Computed values

Formula & Space group & Case & Theory & Remark & Result \\
\hline
Ca2PtP & Amm2 & (010) surface, 8.6 Å film & MS-B86bl & - & N(E) within ~0.2 eV of E_F 0.475 states/eV per atom \\
CoAuSn₄ & R3̄m, No. 166 & - & N12 & - & N(E) within ~0.2 eV of E_F 0.453 states/eV per atom \\
Hf₄O & - & thin (010)-oriented layer, around 14 Å in thickness & rev-vdW-DF2 & - & N(E) within ~0.2 eV of E_F 0.828 states/eV per atom \\
CaLaCo₄As₄ & P4/mmm, No. 123 & - & vdW-DF2 & - & N(E) within ~0.2 eV of E_F 0.627 states/eV per atom; spin polarization near the Fermi level 15.25 %; max. atomic spin moment m_s 0.608 Bohr magnetons \\
ordered SrMg₀.₈Zn₀.₂ & P4/mmm, No. 123 & (101) surface plane, 11.9 Å slab & PBEsol & - & N(E) within ~0.2 eV of E_F 0.972 states/eV per atom \\
Ca₃PdIn₃Ge₂ & P6̄2m, No. 189 & (101̄0) surface plane, 6.3 Å slab & HSE06 & - & N(E) within ~0.2 eV of E_F 0.629 states/eV per atom \\
MoAl₄ & I4/m, No. 87 & - & r2SCAN+SOC & - & N(E) within ~0.2 eV of E_F 0.478 states/eV per atom \\
PtB & - & thin (112̄0)-oriented layer, around 9 Å in thickness & vdW-DF2 & - & N(E) within ~0.2 eV of E_F 0.277 states/eV per atom \\
RuIr₄Co₃ & P4/mmm, No. 123 & (110) surface plane, 5.6 Å slab & r2SCAN+rVV10 & doubtful & N(E) within ~0.2 eV of E_F 0.993 states/eV per atom; spin polarization near the Fermi level -21.28 %; max. atomic spin moment m_s 2.154 Bohr magnetons \\
ZrRuNiIn & F4̄3m, No. 216 & (110) surface plane, 6.7 Å slab & PBEsol & - & N(E) within ~0.2 eV of E_F 0.780 states/eV per atom \\
Zr₄Ag & I4/m, No. 87 & (101) surface plane, 10.7 Å slab & PBEsol & - & N(E) within ~0.2 eV of E_F 1.247 states/eV per atom \\
Hf₂MoZn₂ & Cmmm, No. 65 & (100) surface plane, 3.6 Å slab & PBEsol & - & N(E) within ~0.2 eV of E_F 1.219 states/eV per atom \\
Hf2Te3 & P21/m & (010) surface, 9.7 Å film & HSE06 & - & N(E) within ~0.2 eV of E_F 0.295 states/eV per atom \\
Zr₂IrP & P2₁/m, No. 11 & (001) surface plane, 7.1 Å slab & HSE06 & - & N(E) within ~0.2 eV of E_F 0.342 states/eV per atom \\
CaRuP & P4/nmm, No. 129 & (101) surface plane, 10.4 Å slab & LDA & - & N(E) within ~0.2 eV of E_F 0.711 states/eV per atom \\
Ba₂MgSn₆ & P3̄m1, No. 164 & (101̄0) surface plane, 12.0 Å slab & r2SCAN+rVV10+SOC & doubtful & N(E) within ~0.2 eV of E_F 0.360 states/eV per atom \\
TiTcCoSn & F4̄3m, No. 216 & (110) surface plane, 4.3 Å slab & AM05 & - & N(E) within ~0.2 eV of E_F 1.171 states/eV per atom; spin polarization near the Fermi level -26.83 %; max. atomic spin moment m_s 0.389 Bohr magnetons \\
Ca4Sb2N & I4/mmm & (100) surface, 7.1 Å film & LDA & - & N(E) within ~0.2 eV of E_F 0.674 states/eV per atom \\
Sc₂Cu₂Sn & P4/mbm, No. 127 & (101) surface plane, 9.3 Å slab & r²SCAN & - & N(E) within ~0.2 eV of E_F 0.671 states/eV per atom \\
CaAu₂GaAl & I4̄m2, No. 119 & - & PBEsol & - & N(E) within ~0.2 eV of E_F 0.464 states/eV per atom; Hill-averaged shear modulus G_H 16.62 GPa; aggregate Young's modulus Y (VRH) 46.81 GPa; elastic constant C11 85.01 GPa; elastic constant C12 77.78 GPa; elastic constant C13 83.75 GPa \\
BaPd₂Au & R3̄m, No. 166 & (101̄0) surface plane, 5.3 Å slab & optB88-vdW & - & N(E) within ~0.2 eV of E_F 0.448 states/eV per atom \\
Nb₃C₂ & R3̄c, No. 167 & (0001) surface plane, 12.5 Å slab & HSE06 & - & N(E) within ~0.2 eV of E_F 0.329 states/eV per atom \\
Ti₅Ru & P4/mmm, No. 123 & (110) surface plane, 6.4 Å slab & PBEsol & - & N(E) within ~0.2 eV of E_F 1.407 states/eV per atom \\
IrPtSi & F-43m & (110) surface, 6.0 Å film & r2SCAN+D3(BJ)-ATM & doubtful & N(E) within ~0.2 eV of E_F 0.596 states/eV per atom \\